Calculations on the Be-Be pair (Be_Al–Be_Al) in Al1 N1 (charge -1, spin 1/2, about Cs symmetry, nucleus: N with 4 Al at 1.88 to 1.91 Å, 2.89 Å from the atom with the most spin, mean of 2 alike) with HSE06 hybrid DFT yield a principal ¹⁴N hyperfine value (smallest in size) of 1.58 MHz, a principal ¹⁴N hyperfine value (middle in size) of 1.62 MHz, a principal ¹⁴N hyperfine value (largest in size) of 7.11 MHz and a core-polarization part of the isotropic ¹⁴N hyperfine coupling of -1.65 MHz.